With r²SCAN shifted to the HSE06 gap, we obtain for orthorhombic strontium cadmium oxide (SrCd₂O₃) in Immm a computed absorption onset relative to the band gap of 0.83 eV, an absorption threshold for vertical transitions at α = 10 μm⁻¹ of 3.36 eV, an absorption coefficient at 589 nm from direct transitions of 0.00 per μm and a photovoltaic efficiency limit of a 0.5 μm film from direct optical transitions of 5.6 %. With r²SCAN + spin-orbit coupling, we obtain for orthorhombic cesium indium chloride (CsIn₂Cl₃) in Pmc2₁ a VB spin splitting of 7 meV, a conduction band spin-splitting energy of 0.00 meV and a conduction-band spin-splitting coefficient α of 0.05 eV Å. With DFT-r2SCAN, we obtain for hexagonal MnPtGa intermetallic in P6̄2m an interband ε_2 averaged over 800–2500 nm of 38. With r²SCAN+U, we obtain for rhombohedral bismuth nickel aluminum oxide (Bi₂NiAlO₆) in R3 an aluminum electric field gradient (V_zz) of 0.54 ×10²¹ V/m², an EFG asymmetry (Al) of 0.07, an unsigned quadrupole coupling constant (QCC) of Al of 1.92 MHz, a highest Al NQR frequency of 0.576 MHz, a nickel electric field gradient (V_zz) of 0.32 ×10²¹ V/m² and an EFG asymmetry (Ni) of 1.